DFT results

NbOSe (space group P63mc) by PBE+D3(BJ) => a 3.190 Å, c 11.24 Å, crystal density 6.300 g/cc, mean nearest-neighbour distance 2.260 Å, mean spacing of neighbouring layers 5.620 Å